First-principles data

| Crystal | Symmetry | Case | Functional | Remark | Result |
|---|---|---|---|---|---|
| Po$_6$Bi$_4$As$_2$Se$_3$ | No. 12 | - | r²SCAN+D3(BJ) | - | ΔH$_{mix}$ relative to Po$_2$As$_2$Se (R$\bar{3}$m) and Po$_2$Bi$_2$Se (R$\bar{3}$m) 10.90 meV/atom |
| TiNi$_4$Al$_5$ | No. 123 | - | HSE | doubtful: it includes the strain energy of another functional's geometry | formation enthalpy -0.67 eV atom⁻¹ |
| Ta$_3$C$_2$(0001) surface | No. 167 | 9.9 Å film | r²SCAN | - | work function Φ 5.00 eV |
| SrRuAlO6 | P312 | (11-20) surface, 10.0 Å film | GGA-PBEsol | - | γ$_{surf}$ 0.70 J/m² |